First-principles data

Crystal, Space group, Case, Method, Remark, Result
Si2H6 adsorbed on Ru(0001) precovered with 2.5 acac per nm², -, "1.59 nm² cell, acac: acetylacetonate", r²SCAN+rVV10//rev-vdW-DF2, the same calculation in rev-vdW-DF2 missed its lab check on clean surfaces; an adsorbate has partly split; an adsorbed state may be short-lived; it may split as it lands, adsorption energy (negative if bound) -5.15 eV
alpha-quartz silica, -, "Zr–P complex (Zr_Si–P_Si), charge 0, spin 1/2, about C1 symmetry, nucleus: Si with 4 O at 1.61 to 1.63 Å, 3.02 Å from the atom with the most spin", HSE06, this charge is never the stable one, net spin on the atom (in its Voronoi cell) 0.012 electrons; net s spin on the atom (in its PAW sphere) 0.003 electrons; net p spin on the atom (in its PAW sphere) 0.006 electrons; net d spin on the atom (in its PAW sphere) 0.004 electrons
Cu(111) clean surface, -, "reaction WCl4* → WCl3* + Cl* (further dissociation; following WCl5 → WCl4* + Cl*; the grafted W is bonded to seven Cu of the surface), 0.88 nm² cell", r²SCAN+rVV10, -, W-Cl distance at the transition state (a bond that the reaction breaks) 3.50 Å; lower bound on the transition state's imaginary frequency 23 cm-1
gas-phase dissociative electron attachment e⁻ + SeH(NHtBu) → SeH + NHtBu⁻, -, -, CCSD(T)//ωB97X-D3(BJ), not checked against measurements, thermochemical threshold energy at 0 K 1.44 eV
corundum (aluminum oxide), -, "Hf–Hf complex (Hf_Al–Hf_Al), charge +1, spin 1/2, about D3 symmetry, nucleus: Al with 6 O at 1.84 to 1.97 Å, 3.27 Å from the atom with the most spin, mean of 6 alike", DD-PBE0 on HSE06 geometries, -, quadrupole coupling eQVzz/h of ²⁷Al 2.32 MHz; net spin on the atom (in its Voronoi cell) 0.000 electrons
a-InZnO (In:Zn = 1:5), -, nearest metal to an H on metal at an O vacancy holding two H (charge +2), LAK ΔSCF on r²SCAN geometries, "not checked against measurements; a learned potential made the glass; without the cell's charged background, about 0.2 eV higher per unit of positive charge; some sites include a lasting rearrangement of the glass", "core-level Zn 2p binding-energy shift (relative to its element's mean in the defect-free film, mean over 5 sites where that is Zn) 0.23 eV; core-level Zn 2p binding-energy shift (relative to its element's mean in the defect-free film, lowest of 5 sites where that is Zn) 0.11 eV; core-level Zn 2p binding-energy shift (relative to its element's mean in the defect-free film, highest of 5 sites where that is Zn) 0.36 eV"
the gas-phase ligand exchange WH3(O)Cl + SiH4 → WH4(O) + SiH3Cl, -, -, transition-state theory with Eckart tunneling on CCSD(T)//ωB97X-D3(BJ), "not checked against measurements; its basis overbinds saddles with such heavy atoms, so the barrier is probably too low", "log10 of the rate constant in cm³ molecule⁻¹ s⁻¹ (100 °C, high-pressure limit) -24.7; log10 of the rate constant in cm³ molecule⁻¹ s⁻¹ (200 °C, high-pressure limit) -22.1; log10 of the rate constant in cm³ molecule⁻¹ s⁻¹ (300 °C, high-pressure limit) -20.6; log10 of the rate constant in cm³ molecule⁻¹ s⁻¹ (400 °C, high-pressure limit) -19.5"
gas-phase dissociation VEt4 → VEt3 + C2H5, -, -, r²SCAN-D4//ωB97X-D3(BJ), not checked against measurements, bond dissociation energy at 0 K 1.97 eV
Hf(NMe2)4 adsorbed on bare zinc-blende ZnS(110), -, "coverage 0.82 per nm², intact", r²SCAN+rVV10, this method missed its lab check, adsorption energy (negative if bound) -2.02 eV
ruthenium monosilicide (RuSi), Pm-3m, "vacancy-mediated migration of Ti, on Si's site, paired with a vacancy of Si", optB86b-vdW on r²SCAN geometries, not checked against measurements, solute-vacancy binding energy (positive if they attract) 0.15 eV
gallium nitride (GaN), -, "N–As complex (N_i–As_N), net spin 0 μB at charge +1 and 1 μB at charge 0, in a metastable form at charge +1", DD-r²SCAN, the pair isn't bound at some charges; such values missed their lab check, emission width at 0 K (electron capture at charge +1) 0.40 eV; emission width at 0 K (hole capture at charge 0) 0.38 eV
aluminum nitride (AlN), -, "Zr–Zr complex (Zr_Al–Zr_Al), charge +1, spin 1/2, about Cs symmetry, nucleus: Al with 4 N at 1.88 to 1.89 Å, 3.19 Å from the atom with the most spin, mean of 2 alike", PBEsol on HSE06 geometries, the isotropic part lacks core polarization, isotropic ²⁷Al hyperfine coupling a 12.9 MHz; axial ²⁷Al hyperfine coupling b (A∥ = a + 2b) 0.61 MHz
In2O3 in the amorphous state, -, "O atom (neighbours In at 2.11 Å (which has 6 O), In at 2.13 Å (6 O), In at 2.20 Å (5 O), In at 2.35 Å (6 O); 2.3 Å from the defect) at an O vacancy (charge +2; the missing O was bonded to 4 In; nearest metals In at 2.1 Å, In at 2.3 Å, In at 2.6 Å, In at 2.7 Å and In at 3.3 Å)", r²SCAN with half a core hole, such values missed their lab check; a learned potential made the glass, shift of the onset of the O K-edge absorption (relative to the same atom without the defect) 0.07 eV; shift of the centroid of the O K-edge absorption (relative to the same atom without the defect) 0.22 eV
reaction Al(hfac)(CH3)* → Al(CH3)* + hfac* on Al/Cu-terminated θ-CuAl2(101), -, hfac: hexafluoroacetylacetonate, rev-vdW-DF2, this method missed its lab check; the saddle has no imaginary mode on a rigid slab, activation barrier from the adsorbed reactant 1.36 eV
gas-phase reaction of ReCl5 with (CH3)3CNH2 to form Re((CH3)3CNH)Cl4 by proton transfer and HCl elimination, -, -, ωB97M-V//ωB97X-D3(BJ) (ωB97X-V for some structures), this method missed its lab check on activation energies; strong spin-orbit coupling is left out, "activation enthalpy at 298 K (from separated reactants, triplet path) 0.3 kJ/mol"
"near-interface dangling-bond defect on a C atom bonded to three Si atoms, in SiO2 on the polar (0001)/(000-1) surfaces of 4H-SiC", -, "0.8 Å into the 4H-SiC from interface 2, the C face, (000-1), of 4H-SiC against SiO2, total charge -1, reaction: C-H + H in a bond of the channel → bare C + H2", r2SCAN, "one path at one site in one model; the bonds that change differ from those named; more than one step, with one saddle converged; only one step of a longer route, starting from an intermediate; the bond breaks after this top; the same calculation in HSE06 missed its lab check", forward barrier 3.44 eV; reverse barrier 1.98 eV